a near-interface C_Si defect in SiO2/4H-SiC(1-100) (in 4H-SiC, d = 2.0 Å from interface 1, site CN = 4 (C)) was studied in HSE (remark: one site in one model; one charge is only metastable; this method missed its lab check), where its transition level above valence band of 4H-SiC (-1/-2) equals 3.51 eV, its transition level below conduction band of 4H-SiC (-1/-2) equals -0.38 eV, its transition level above valence band of amorphous SiO2 (-1/-2) equals 5.67 eV and its transition level below conduction band of amorphous SiO2 (-1/-2) equals 1.81 eV.